DFT results

With RPBE on r2SCAN geometries, we obtain for the recoil ejection of GeH from the surface of Si0.5Ge0.5(100)-(2×1), with one H on each dimer atom (kick 50° from the outward normal at a random open azimuth to the group GeH as a whole, which has 2 Ge-Ge and 1 Ge-Si bonds to the surface and whose Ge lies 1.45 Å below the highest atom, 1.22 nm² cell at 0 K) (remark: not checked against measurements) a frozen-atom removal energy (to take neutral GeH far away with every atom frozen) of 5.15 eV.